First-principles data

tetragonal AgY4La in P4/mmm | r2SCAN | near-Fermi-level density of states (DOS, window half-width ≈ 0.4 eV): 1.405 states/eV per atom